With rev-vdW-DF2, we obtain for RuCl2(CO)3* + O* → RuCl2(CO)2* + CO2* on Ru(0001) (remark: this method missed its lab check; the saddle is only one stage's, and another may be higher; DFT didn't follow the whole path; further bonds break past the saddle) an activation energy Ea (reference: reactants adsorbed separately) of 1.67 eV. With r2SCAN+rVV10//rev-vdW-DF2, we obtain for the surface reaction Ti(C2H5)Br3(ads) + H(ads) → TiBr3(ads) + C2H6(ads) on γ-TiAl(110), Al-terminated (remark: the same calculation in rev-vdW-DF2 missed its lab check; a much lower path may exist; the slab's lower magnetic state isn't used) an activation energy Ea (reference: reactants adsorbed separately) of 1.41 eV. Calculations on the reaction C2H5* + O* → C2H4* + OH* on Rh(111) with optB88-vdW//rev-vdW-DF2 (remark: the same calculation in rev-vdW-DF2 missed its lab check) yield an activation energy Ea (reference: reactants adsorbed separately) of 1.19 eV. Calculations on the reaction MoHCp(CO)3* + O* → MoH(cyclo[CCHCHCHCH])(CO)3* + OH* on Mo(110) with optB88-vdW//rev-vdW-DF2 (remark: the same calculation in rev-vdW-DF2 missed its lab check; a much lower path may exist) yield an activation energy Ea (reference: reactants adsorbed separately) of 3.06 eV.